Simulation summary

* ScNi2Al (Fm-3m): DFT-r2SCAN ρ_calc 5.80 g/cc, signed distance to the hull of all other phases (positive above) -12 meV per atom, cohesion energy 4.85 eV per atom, electronic density of states at the Fermi level N(E_F) 0.54 per eV per atom
* MoPTe (R3̄m), treated as non-magnetic: r2SCAN+D4 ρ_calc 6.75 g/cc
* CaLi₂O₄Si (Pmc2₁): DFT-r2SCAN net magnetization 0.00 Bohr magnetons per atom
* AgO₃V (R3c): r2SCAN+rVV10 ε_s 18.3
* CdCsHoTe₃ (Cmcm): DFT-HSE06 (remark: 4f levels left out) calculated minimum direct band gap 2.30 eV
* double perovskite La₂NaO₆Ta: DFT-r2SCAN ΔE_f -3.35 eV per atom
* BrOSb (Pnma): r2SCAN+rVV10 net magnetization 0.00 Bohr magnetons per atom
* ClInSeSn (Pmn2₁): optB86b-vdW calculated energy band gap 0.78 eV